Formula  Space group  Case  Theory  Remark  ²⁷Al principal hyperfine constant A$_{ii}$ (smallest in magnitude) [MHz]  ²⁷Al principal hyperfine constant A$_{ii}$ (middle in magnitude) [MHz]  Principal ²⁷Al hyperfine coupling of largest magnitude [MHz]
w-aluminium nitride  -  substitutional antimony on the nitrogen site (SbN), charge +1, spin 1/2, about C3v symmetry, nucleus: Al with 4 N at 1.85 to 1.95 Å and 1 Al at 2.61 Å, 4.73 Å from the atom with the most spin, mean of 3 alike  hybrid DFT (HSE06)  the isotropic part lacks core polarization  6.23  6.52  11.1
α-Al2O3  R-3c  interstitial Ru, charge +1, spin 1/2, about Ci symmetry, nucleus: Al with 6 O at 1.82 to 1.99 Å, 3.73 Å from the atom with the most spin, mean of 2 alike  hybrid DFT (HSE06)  the isotropic part lacks core polarization  8.03  8.40  11.4